Calculated properties

Crystal & Space group & System & Theory & Remark & Result \\
\hline
tetragonal ditungsten boride & No. 87 & H_i defect & r²SCAN & - & single-atom hydrogen binding energy in the host -0.73 eV; change in cell volume induced by one extra hydrogen atom 2.5 Å³; change in the cell's net magnetic moment due to a single hydrogen interstitial 0.00 μB \\
AlB2-type titanium diboride & No. 191 & H_i defect & revTPSS & in a cell of 18 atoms & single-atom hydrogen binding energy in the host -1.61 eV; change in cell volume induced by one extra hydrogen atom 2.0 Å³ \\